DFT results

InGaAl2O6 (R3)
functional: SevenNet-l3i5 (machine-learned potential)
volume: 10 Å³ per atom

Ba₂BiTaO₆ (No. 123)
functional: r2SCAN meta-GGA
volume: 16 Å³ per atom

Li₂ScYS₄ (No. 12)
functional: DFT (PBE)
volume: 19 Å³ per atom

HfTi₃N₄ (No. 166)
functional: GFN1-xTB (tight binding)
volume: 9 Å³ per atom

Zn₂SSe (No. 160)
functional: vdW-DF-C09
volume: 21 Å³ per atom

In₅PAs₃Sb (No. 160)
functional: DFT (PBEsol)
volume: 29 Å³ per atom

TaVCN (P3m1), +3% biaxial strain in the (10-10) plane
functional: PET-OMat-S (machine-learned potential)
volume: 11 Å³ per atom

NiPS3 (C2/m), +1.2% uniaxial strain along [010]
functional: PBE+D3(BJ)
remark: not the ground state
volume: 18 Å³ per atom